Simulation summary

## tetragonal Ac$_{7}$O$_{8}$Te$_{2}$ [I4/mmm]
r2SCAN+D4 results
net magnetization: 0.00 μB/atom

## tetragonal Sr$_{3}$Cl$_{2}$F$_{4}$ [I4/mmm]
r2SCAN results
net magnetization: 0.00 μB/atom